{"compound": "CaO₄Tl₂", "space_group": "Fd-3m", "method": "r2SCAN", "calculated density [g cm⁻³]": 7.77, "signed distance to the hull of all other phases (positive above) [meV atom⁻¹]": 21, "cohesion energy [eV atom⁻¹]": 3.99}
{"compound": "PtRhF5", "space_group": "C2/c", "method": "r2SCAN", "calculated density [g cm⁻³]": 6.91, "cohesion energy [eV atom⁻¹]": 3.70}
{"compound": "BrClFe", "space_group": "P222₁", "method": "r2SCAN+rVV10", "calculated density [g cm⁻³]": 3.57, "signed distance to the hull of all other phases (positive above) [meV atom⁻¹]": 72, "cohesion energy [eV atom⁻¹]": 3.43}
{"compound": "O₆SbScSr₂", "space_group": "C2/m", "method": "PBEsol", "calculated density [g cm⁻³]": 5.63, "measured": "O6SbScSr2 (tetragonal): density = 5.49 g/cm³"}
{"compound": "AuBa₂Cu", "space_group": "Amm2", "method": "PBE", "calculated density [g cm⁻³]": 6.57, "signed distance to the hull of all other phases (positive above) [meV atom⁻¹]": 26, "cohesion energy [eV atom⁻¹]": 2.97, "N(E_F) [per eV per atom]": 0.75}
{"compound": "GePZr", "space_group": "P4/nmm", "method": "r2SCAN", "calculated density [g cm⁻³]": 6.00, "cohesion energy [eV atom⁻¹]": 5.17, "N(E_F) [per eV per atom]": 0.301}
{"compound": "Lu", "space_group": "P63/mmc", "method": "PBE", "calculated density [g cm⁻³]": 9.99, "signed distance to the hull of all other phases (positive above) [meV atom⁻¹]": 0, "cohesion energy [eV atom⁻¹]": 4.17, "N(E_F) [per eV per atom]": 1.71, "measured": "density = 9.84 g/cm³ (hexagonal, 298 K), cohesive energy = 427.6 kJ/mol (atomisation enthalpy)"}
{"compound": "PrRbSe₂", "space_group": "R-3m", "method": "r2SCAN+rVV10", "calculated density [g cm⁻³]": 4.86, "signed distance to the hull of all other phases (positive above) [meV atom⁻¹]": -153}